Task: estimate the transition-state theory on HSE06-D3(BJ)//r²SCAN+rVV10 result for the reaction Ru(PhEt)(Et-chd·H)* + H2 → RuH(PhEt)* + Et-chd·H2 on Cu2O(100) with 5.6 bridging OH per nm² (a model of copper's native oxide), carrying the product of O-H* + Ru(PhEt)(Et-chd) → O-Ru(PhEt)(Et-chd·H)* (10 Pa gas pressure, 1.43 nm² cell) (remark: not checked against measurements; a lower path may exist; a spin crossing wasn't calculated; an unconfirmed saddle; its electronic state is in doubt; the path was followed in a higher electronic state; the saddle may be that of another motion; with estimated vibrations).
Answer: log10 of the rate constant of the reaction from the adsorbed state in s⁻¹ (250 °C) 1.6

Q: What does BEEF-vdW on rescaled rev-vdW-DF2 geometries give for a single As-for-Al substitution 2.2 Å under the mixed Al–Ir termination of IrAl(110) (remark: the same calculation in rev-vdW-DF2 missed its lab check on pure metals)?
A: The substitution energy (As taken from gaseous AsH3 minus 3/2 H2, Al returned to solid Al) is 2.01 eV and the segregation energy (from the like site 4.4 Å deep, negative if this site is favored) is -0.73 eV.

Task: estimate the r²SCAN + dilute-defect thermodynamics with r²SCAN vibrations result for a Ta self-interstitial (Ta_i) in Al3Ta (tantalum trialuminide) in I4/mmm (Ta–Al split dumbbell centred on an Al site, aligned close to ⟨001⟩, Al3Ti-type (D0_22) structure) (remark: not checked against measurements).
Answer: log10 of the equilibrium concentration per lattice site at 400 °C (stoichiometric crystal) -50.4, log10 of the equilibrium concentration per lattice site at 400 °C (0.2 at.% excess Al) -57.8 and log10 of the equilibrium concentration per lattice site at 400 °C (0.2 at.% excess Ta) -44.8

Task: estimate the DD-r²SCAN result for a substitutional Mn impurity at the Ga site (MnGa) in zinc-blende gallium monoarsenide in F-43m (most stable configuration of each charge state).
Answer: relaxation volume (charge -1, Fermi level at the valence band top) 4.4 Å³, relaxation volume (charge -1, Fermi level at the conduction band bottom) -13.8 Å³, slope of the formation energy with tensile biaxial strain in the (001) plane (charge -1, Fermi level at the valence band top) -23 meV/% and slope of the formation energy with tensile strain under uniaxial stress along [110] (charge -1, Fermi level at the valence band top) -11 meV/%

Q: What does RPBE//rev-vdW-DF2 give for CH3O adlayer on Al-terminated Al3Ti(110) (1.4 nm² of surface per periodic cell) (remark: not checked against measurements; the surface itself rearranges)?
A: The mean formation energy per adsorbate (8.6 per nm², against CH4(g), H2O(g) and H2(g)) is 0.63 eV and the mean formation energy per adsorbate (10.0 per nm², against CH4(g), H2O(g) and H2(g)) is 0.73 eV.

Q: What does r2SCAN meta-GGA give for a Zn atom (bonded to 4 O; 1.94 Å from the defect) at an O vacancy (charge +2; the missing O was bonded to 2 In and 2 Zn; nearest metals Zn at 1.6 Å, Zn at 1.9 Å, In at 2.5 Å, In at 2.6 Å and Ga at 3.0 Å) in amorphous InGaZnO4 quenched at 270 K/ps (remark: such values missed their lab check; a learned potential made the glass; includes a lasting rearrangement of the glass)?
A: The quadrupole coupling C_Q of ⁶⁷Zn is 20.9 MHz and the field-gradient asymmetry η is 0.70.

Q: What does optB88-vdW//rev-vdW-DF2 give for the reaction C2* → 2 C* on Si-terminated tetragonal MoSi2(112) (remark: the same calculation in rev-vdW-DF2 missed its lab check; the surface itself rearranges; a much lower path may exist)?
A: The activation barrier from the adsorbed reactant is 1.98 eV.

Task: estimate the B2GP-PLYP-D3(BJ)//ωB97X-D3(BJ) result for the gas-phase EI fragmentation pathway HfCl4(AsH3) + e⁻ → [HfCl4]⁺ + AsH3 + 2e⁻ (remark: not checked against measurements).
Answer: thermochemical threshold energy at 0 K 11.85 eV

Q: What does transition-state theory on HSE06-D3(BJ)//r²SCAN+rVV10 give for the reaction MoO2Br* + H2 → MoHOBr(OH)* on amorphous Si3N4 surface with 4.3 NH2 and 4.3 NH groups per nm² after MoO2Br2 reacts with N-H* to form N-MoO2Br* and release HBr (10 Pa gas pressure, 1.16 nm² cell) (remark: not checked against measurements; a lower path may exist; its edge-sharing tetrahedra may be unusually reactive; one patch of a glass that a learned potential made; the precursor's own reaction is doubtful; the product can fall back, so it assumes a further step that takes 1 s; the slab has a lower form; with estimated vibrations)?
A: The log10 of the net rate per site in s⁻¹, ignoring competing reactions (150 °C) is -22.2, the log10 of the net rate per site in s⁻¹, ignoring competing reactions (250 °C) is -18.7, the log10 of the net rate per site in s⁻¹, ignoring competing reactions (350 °C) is -17.6 and the log10 of the net rate per site in s⁻¹, ignoring competing reactions (450 °C) is -16.8.

Q: What does rev-vdW-DF2 give for SiH3N(CH3)2 adsorbed on Si-terminated Mo5Si3(110) (remark: some starts fell apart, so it may be short-lived)?
A: The zero-point energy change on adsorption is -0.01 eV, the net Bader charge on the adsorbate is -0.27 e, the work function change on adsorption (one adsorbate per 1.01 nm²) is -0.55 eV and the highest harmonic wavenumber of the adsorbate is 3007 cm-1.

Q: What does r2SCAN meta-GGA give for the Al vacancy on Al-terminated θ-CuAl2(110) (top atoms shifted to the lowest form found in the cut's own cell) (remark: this method missed its lab check on pure metals' adatoms; the path runs obliquely to this direction)?
A: The migration barrier (along [1-11]) is 0.69 eV, the activation energy of diffusion, formation plus migration (along [1-11], stoichiometric crystal at 300 °C) is 1.18 eV, the migration barrier (across [1-11]) is 0.69 eV and the activation energy of diffusion, formation plus migration (across [1-11], stoichiometric crystal at 300 °C) is 1.18 eV.

Task: estimate the ωB97X-D3(BJ) result for the gas-phase silylation TS for RhCl(CO)2 + SiH2Cl2 → Rh(SiHCl2)(CO)2 + HCl (singlet PES, step 2/2).
Answer: magnitude of the imaginary frequency 464 cm-1, Rh-H distance (additional bond between the two reactants) 1.68 Å, Rh-H Mayer bond order (additional bond between the two reactants) 0.44 and total Hirshfeld charge on the first reactant's atoms 0.10 e

Q: What does rev-vdW-DF2//r²SCAN+rVV10 give for W(NtBu)2(NMe2)2 adsorbed on bare Si(100), with buckled dimers (p(2×2)) (molecular adsorbate, areal density 0.42 nm⁻²) (remark: the same calculation in r2SCAN+rVV10 missed its lab check; the gap nearly closes, so it's sensitive to the cell and method)?
A: The adsorption energy (negative if bound) is -3.88 eV.

Task: estimate the r²SCAN-D4//ωB97X-D3(BJ) result for the gas-phase dissociative ionization e⁻ + PtOBr2 → PtOBr + Br⁺ + 2 e⁻ (remark: not checked against measurements; includes a large, rough spin-orbit shift; a ground state's spin is unsure).
Answer: thermochemical threshold energy at 0 K 13.81 eV

Task: estimate the r²SCAN on r²SCAN+rVV10 geometries result for a Hf atom (in a molecule with no bond to the surface; bonded to O and 11 C) of intact adsorbed Hf(MeCp)2Me(OMe) on α-cristobalite SiO2(101) with 4.9 Q³ silanols/nm² (θ = 0.61 nm⁻²).
Answer: Bader charge of Hf (ground state) 2.20 e, Bader charge of Hf (with the core hole, counting its charge) 2.10 e and adsorbate's gain of Bader electrons with the core hole (which overstates the charge transfer) 0.06

Task: estimate the B3LYP-D4/C-PCM result for the intermediate in the aqueous cleavage of the Hf-O bond of Hf(OH)3-OAl(OH)2(H2O) (a cluster model of doped or mixed HfO2) by F⁻ (3 further explicit waters, etchant at 1 mol/L, a path on which the metal first binds the new group; at this point: with the bond whole and a new group other than water on the metal).
Answer: Hf-O distance (bond to the leaving group) 2.246 Å, Hf-F distance (new bond) 2.032 Å and angle between the new bond and the bond to the leaving group 89 degrees

Task: estimate the harmonic transition-state theory on r²SCAN+rVV10//rev-vdW-DF2 result for CH3C(N)N* → CH3CN* + N* on Al/Co-terminated CoAl(110) (remark: the same calculation in rev-vdW-DF2 missed its lab check on barriers; the slab's lower magnetic state isn't used).
Answer: log10 of the forward rate constant in s⁻¹ (200 °C) 1.5, log10 of the forward rate constant in s⁻¹ (300 °C) 3.7, log10 of the forward rate constant in s⁻¹ (400 °C) 5.2 and log10 of the backward rate constant in s⁻¹ (300 °C, per site at unit coverages) -3.2

Task: estimate the ωB97X-D3(BJ) result for gaseous TaMe4⁺ (singlet, cation of: tetramethyltantalum).
Answer: Ta-C distance (center to ligand) 2.084 Å, smallest C-Ta-C angle 109 degrees and largest C-Ta-C angle 110 degrees

Task: estimate the r2SCAN meta-GGA result for a pair of carbon and nitrogen interstitials in Ir (iridium) in Fm-3m (108-atom host supercell, solutes separated by 4.19 Å, no host atom adjacent to both, 6 iridium atoms around C and 4 around N).
Answer: change in the relaxation volume on pairing 0.0 Å³, largest displacement of a host atom 0.25 Å, Bader charge of C -0.61 e, shortest C-Ir distance 2.03 Å, Bader charge of N -0.85 e and shortest N-Ir distance 1.91 Å

Q: What does DD-RSH-CAM give for Ce on Al's site in wurtzite AlN in P63mc (remark: less sure for a partly filled d or f shell; not checked against measurements)?
A: The transition level above valence band (+1/0) is 3.22 eV and the transition level below conduction band (+1/0) is 3.18 eV.

Task: estimate the r²SCAN+rVV10 on rescaled PBEsol geometries result for the densely packed step exposing a triangular microfacet (step B) on the (111) facet of Ag (metallic silver) in Fm-3m (unreconstructed, monatomic step, from vicinal (775), terrace width 15.7 Å) (remark: this method missed its lab check).
Answer: step formation energy per period 256 meV and step formation energy per length 88.4 meV/Å

Q: What does PBEsol ΔSCF on r²SCAN+rVV10 geometries give for a Hf atom (bonded to 4 F, and to 2 O of the surface) of intact adsorbed HfF4 on Mo(110) with one threefold-site O atom per two top-layer Mo atoms (2×1 periodicity) (θ = 0.89 nm⁻²) (remark: not checked against measurements; less sure for a transition metal in a compound)?
A: The core-level Hf 4f7/2 binding-energy shift (relative to Hf bonded to 4 F in gaseous HfF4, after adding the adsorbate-free surface's work function) is -2.99 eV.

Task: estimate the one-shot HSE06 on r²SCAN+rVV10 orbitals and geometries result for a substrate-free HfO2 film with a thickness of 6 cation layers, cut parallel to the (110) plane of the polar Pca21 crystal (without surface passivation, polar axis along [001]) (remark: not checked against measurements; the k-mesh can miss a band edge).
Answer: electron affinity (from the bulk band edge, mean of both faces) 0.73 eV

Task: estimate the r²SCAN ΔSCF on r²SCAN+rVV10 geometries result for a Cl atom (in Cl2Ti; bonded to Ti, and to W of the surface; one of 2 alike) of reacted TiCl4 (split into Cl2Ti (on W) and 2 × Cl (on W)) on bare W(110) slab (θ = 0.88 nm⁻²) (remark: not checked against measurements; other products may be lower).
Answer: core-level Cl 2p3/2 binding-energy shift (relative to Cl bonded to Ti in gaseous TiCl4, after adding the adsorbate-free surface's work function) -2.14 eV, initial-state part of the Cl 2p3/2 shift (relative to Cl bonded to Ti in gaseous TiCl4, after adding the adsorbate-free surface's work function) 0.21 eV and final-state (screening) part of the Cl 2p3/2 shift (relative to Cl bonded to Ti in gaseous TiCl4, after adding the adsorbate-free surface's work function) -2.35 eV